DFT results

Calculations on Na2CuRhCl6 (#146) with GGA-PBEsol yield a computed Eg of 1.3 eV.